Compound  Case  Method  Remark  Result
dried amorphous SiO2, with strained, exposed Si and 1.4 free OH per nm²  N atom (bonded to 2 C and Sn; one of 2 alike) of intact adsorbed Sn(NMe2)4, coverage 0.69 per nm²  HSE06 ΔSCF on r2SCAN+rVV10 geometries  not checked against measurements; one small patch, and a learned potential made the glass; the surface is metastable, as it has a lower form  N 1s core-level shift relative to N bonded to 2 C and Sn in gas-phase Sn(NMe2)4 0.97 eV
bare m-HfO2(-111) surface  N atom (in C6H18N3Sn; bonded to 2 C and Sn) of the adsorbed product of the step Sn(NMe2)4 → Sn(NMe2)3* + NMe2*, 0.76 nm⁻² coverage  r2SCAN ΔSCF on r2SCAN+rVV10 geometries  not checked against measurements; the product may have lower forms  N 1s core-level shift relative to N bonded to 2 C and Sn in gas-phase Sn(NMe2)4 0.04 eV; initial-state shift ΔE_init(N 1s) relative to N bonded to 2 C and Sn in a free Sn(NMe2)4 molecule 0.98 eV; screening part of the nitrogen 1s chemical shift, ref. N bound to 2 C and Sn in gaseous TDMASn -0.94 eV